Calculated properties

1. Ta-Ir compound Ta4Ir (I4/m), Co at the Ir position, substitution level 1/5: r2SCAN energy of substitution 1.87 eV